Ge2 Pb1 Se4 Sn1 (P4/mmm, tetragonal) by PBEsol (remark: doubtful: the cell and its end members may not have kept one structure) => E_mix (ref. SnPb3Se4 and SnGe3Se4, both Pm-3m) 39.78 meV per atom